DFT results

Formula; Space group; Case; Method; Remark; Isotropic ²⁹Si hyperfine parameter A_iso [MHz]; Axial spin-dipolar term b of the ²⁹Si A-tensor (A∥ = a_iso + 2b) [MHz]
α-quartz SiO2; -; C in an interstitial position (C_i), charge +1, spin 1/2, about C1 symmetry, nucleus: Si with 3 O at 1.58 to 1.59 Å and 1 C at 2.00 Å, 2.64 Å from the atom with the most spin; DD-PBE0 on HSE06 geometries; "a lower, rearranged state exists; the isotropic part lacks core polarization"; -157; -15.8
4H-SiC; P63mc; B on C's site, 4H polytype, charge +1, spin 1, on the quasi-cubic site of C, about Cs symmetry, nucleus: Si with 4 C at 1.88 to 1.90 Å, 4.77 Å from the atom with the most spin, mean of 2 alike; r2SCAN on HSE06 geometries; "the ground state is unsure; the isotropic part lacks core polarization"; 4.22; -1.56
Si; -; substitutional Pt dopant next to H in an interstitial position (Pt_Si–H_i), charge 0, spin 1/2, about Cs symmetry, nucleus: Si with 4 Si at 2.33 to 2.36 Å, 3.91 Å from the atom with the most spin, mean of 2 alike; r2SCAN on HSE06 geometries; the isotropic part lacks core polarization; -16.4; -3.76
zinc blende Si0.5Ge0.5; #216; Ge-site P next to a missing Si atom (P_Ge–V_Si), an ordered alloy, charge -2, spin 1/2, about Cs symmetry, nucleus: Si with 4 Ge at 2.40 Å, 6.24 Å from the atom with the most spin, mean of 2 alike; HSE06; the isotropic part lacks core polarization; -6.89; -1.00